| Formula | Space group | Theory | WF [eV] |
|---|---|---|---|
| Y4HfN5(31-2) surface | C2/m | r²SCAN | 1.79 |